Simulation summary

TiCuAl2 (Imm2), (100) surface, 6.8 Å film; GGA-PBE; surface energy: 1.47 J/m2
ScAlP2 (P3m1), (11-20) surface, 8.0 Å film; GGA-PBE; calculated smallest direct gap: 1.435 eV
ilmenite NiTiO3, (0001) face, 18.1 Å thick film; SevenNet-l3i5 (machine-learned potential); surface energy: 1.69 J/m2
Hg4TeSe3 (P-43m); HSE (remark: doubtful: it includes the strain energy of another functional's geometry); energy of mixing from HgTe and HgSe in the F-43m structure: 7.961 meV/atom
NaCl-type LiI, (110) face, 12.8 Å thick film; GGA-PBE; electron affinity: 2.15 eV; vs measured: LiI (Fm-3m): electron affinity = 1.4 eV
r-BN (R3m), nanosheet, 4-layer stack; DFT-LDA; mean electron mass: 0.48 m_e
MgO, (001)-cut slab, ~8 Å thick, outermost Mg replaced by Ni; GGA-PBE; calculated band gap: 0.00 eV
FeCoNi4B6 (Cm); PET-OMat-S (machine-learned potential); shear modulus (Hill average): 119.3 GPa; Young's modulus (Hill average): 311.6 GPa; highest zone-centre vibration of the computed cell: 753.6 cm⁻¹; energy of mixing from CoNi2B3 and FeNi2B3 in the C2/m structure: -0.360 meV/atom
Ni2Cu3Al5 (Cm), substitutional Co impurity at the Ni site (12-fold site), 25% Co substitution; GGA-PBEsol; density of states within about 0.4 eV of the Fermi level: 0.326 states/eV per atom
Cs2NO8I (I-4m2); r²SCAN (remark: doubtful: the average over energy may be far from the value at the Fermi level itself, and can even change the other way); density of states within about 0.4 eV of the Fermi level: 0.640 states/eV per atom
HfTiO4 (C2); GGA-PBEsol; lattice constant a: 5.499 Å; lattice constant b: 5.506 Å; lattice constant c: 5.679 Å; density: 6.376 g/cm³; mean distance to the nearest neighbour: 1.938 Å; β of the conventional cell: 118.4 °; vs measured: HfTiO4 (Pbcn): density = 7.21 g/cm³
HfN (P63/mmc), (10-10) surface, 10.8 Å film; r²SCAN; work function: 3.94 eV; vs measured: HfN (Fm-3m): work function = 3.7 eV
alpha-cristobalite SiO2 (P41212), neutral O vacancy, 24-atom host supercell; DFT-LDA; mean outward shift of the defect site's first shell of neighbours: -0.270 Å; largest shift of a host atom: 1.036 Å
InGa2N3 (Cmc21); HSE06@PBE; calculated smallest direct gap: 1.929 eV
CdMg2ZnSe4 (P-42m); GGA-PBE; static permittivity: 9.0
zinc-blende AlAs, (110) face, 6.0 Å thick film; HSEsol; calculated band gap: 0.94 eV; vs measured: bulk AlAs (zincblende, F-43m): band gap = 2.15 eV (300 K, indirect)
AuGa2 (Fm-3m), (111) surface, 10.5 Å film; GGA-PBEsol; density of states within about 0.2 eV of the Fermi level: 0.439 states/eV per atom
CsRbI2 (R-3m); MACE-MPA-0 (machine-learned potential); elastic constant C44: 6.74 GPa
Mg2Zn3Cd3O8 (Pm); r²SCAN; hole mass (harmonic mean over directions): 0.597 m_e; energy of mixing from MgZn3O4 and MgCd3O4 in the Pm structure: 18.07 meV/atom
WMoSi4 (Imma), substitutional Ge impurity at the Si site (next to 3 Mo, 5 Si and 2 W), site fraction 1/24; GGA-PBEsol; density of states within about 0.4 eV of the Fermi level: 0.128 states/eV per atom
PtNiSi (I-4m2); PET-OMat-S (machine-learned potential); shear modulus (Hill average): 40.17 GPa; Young's modulus (Hill average): 112.3 GPa; elastic constant C11: 247.9 GPa; elastic constant C12: 134.5 GPa; elastic constant C13: 165.2 GPa; elastic constant C33: 220.1 GPa
fcc Ti, (001) face, 10.1 Å thick film; GGA-PBE (remark: doubtful: it includes the strain energy of another functional's geometry); surface energy: 1.59 J/m2; vs measured: Ti (phase not stated): mean surface energy = 1.7 J/m² (high temperature, printed temperature unit doubtful)
Zr3C2N (P-31m); GGA-PBEsol; lattice constant a: 5.622 Å; lattice constant c: 5.444 Å
GeSnO4 (Cmmm), substitutional vanadium impurity at the Ge site, site fraction 1/4; vdW-DF-cx+U; net spin moment of the cell: 1 μB; largest spin moment on one atom: 1.043 μB